Ti₄MoC₅ in R-3m, #166, substitutional zirconium impurity at the titanium site (ZrTi) (site 1 of 2), 25% Zr by DFT (LDA) -> density of states within about 0.4 eV of the Fermi energy 0.294 states/eV per atom
Sc₃Ru₂Ni in P4/mmm, #123 by vdW-DF2 -> density of states within about 0.4 eV of the Fermi energy 0.579 states/eV per atom
Mg₁₄InBi in P-6m2, #187 by hybrid DFT (HSE06) -> density of states within about 0.4 eV of the Fermi energy 0.359 states/eV per atom
WMo₈Pt₃ in P2/m, #10, neutral molybdenum vacancy (VMo) (site 4 of 5), 24-atom cell by DFT-PBEsol -> density of states within about 0.4 eV of the Fermi energy 0.891 states/eV per atom
InFeF₃ in Pm-3m, #221 by DFT (r2SCAN) (remark: doubtful: this method may have relaxed the cell to another structure than the given one) -> density of states within about 0.4 eV of the Fermi energy 0.171 states/eV per atom
Sc3AlN2 in P63/mmc, neutral Al vacancy, 48-atom cell by hybrid DFT (HSE06) -> density of states within about 0.4 eV of the Fermi energy 0.274 states/eV per atom
ordered Cu₃Ag₂Zn₀.₅Cd₀.₅ in Amm2, #38 by DFT (r2SCAN) -> density of states within about 0.4 eV of the Fermi energy 0.273 states/eV per atom
Ti3TaIn2 in P4/mmm, Nb substituting for Ta, 1 in 4 by hybrid DFT (HSE06) -> density of states within about 0.4 eV of the Fermi energy 0.509 states/eV per atom